Simulation summary

Calculations on a free-standing (100) film of 6 cation layers cut from polar orthorhombic (Pca21) ZrO2 (polar axis c, 1×2 cell, bare, doped with 1 Sn for Zr per 51 Å² cell, dopants in the middle layers) with r2SCAN+rVV10 (remark: not checked against measurements; the doped film is only metastable) yield a solution energy (taking up rutile SnO2 and giving off monoclinic ZrO2) of 0.276 eV per Sn and a doping-induced change in vacuum-level offset (absolute value) of 0.20 eV.